First-principles data

gaseous Re(CF3)(CO)5
functional: PBE0-D3(BJ)
shortest Re-C bond length (center to ligand): 1.978 Å
upper end of the range of central Re to ligand C distances: 2.220 Å
IAO charge on the central Re: 0.43 e
QTAIM charge on the central Re: 1.35 e

gaseous ReCp(CO)3
functional: PBE0-D3(BJ)
shortest Re-C bond length (center to ligand): 1.908 Å
upper end of the range of central Re to ligand C distances: 2.308 Å
IAO charge on the central Re: 0.57 e
QTAIM charge on the central Re: 1.22 e